DFT results

- ZrN (zirconium(III) nitride) in Fm-3m, antimony diffusion via vacancies, at a N lattice site with a paired N vacancy, rich limits bounded by the pure elements or by spontaneously forming vacancies, no competing compounds included: PBEsol on r2SCAN geometries (remark: the same calculation in r2SCAN missed its lab check; diffusion in real samples may be far faster) Zr-rich activation energy for diffusion via equilibrium vacancies 3.03 eV, N-rich activation energy for diffusion via equilibrium vacancies 6.01 eV
- TiSi2 (titanium disilicide) in Cmcm, gold diffusion via vacancies, substituting for Si, with an Si vacancy partner, cell setting a < c < b, rich conditions bounded by the elemental phases or by spontaneous vacancy formation, other compounds neglected: PBEsol on r2SCAN geometries (remark: the same calculation in r2SCAN missed its lab check; diffusion in real samples may be far faster) Ti-rich activation energy for diffusion via equilibrium vacancies 1.30 eV, Si-rich activation energy for diffusion via equilibrium vacancies 2.31 eV
- AlSc in Pm-3m, antimony diffusion via vacancies, at a Sc lattice site with a paired Sc vacancy, rich limits bounded by the pure elements or by spontaneously forming vacancies, no competing compounds included: optB86b-vdW on r2SCAN geometries (remark: the same calculation in r2SCAN missed its lab check; the whole cell distorts, so it may depend on the cell's size; may not be converged with the cell's size; an upper bound; diffusion in real samples may be far faster) Sc-rich activation energy for diffusion via equilibrium vacancies 1.69 eV, Al-rich activation energy for diffusion via equilibrium vacancies 0.74 eV